Calculated properties

CrI2 (space group Cmc21), sheet, 2 layers
functional: PET-OMat-S+D3(BJ) (machine-learned potential)
energy of cleavage: 0.3 J m⁻²